MACE-MPA-0 (machine-learned potential) run on trigonal Ti3V3CN5 (space group P3m1) finished: ΔH_f = -1.28 eV/atom
r²SCAN+D3(BJ) run on rhombohedral NbSn2Se3S3 (space group R3) finished: ΔH_f = -0.66 eV/atom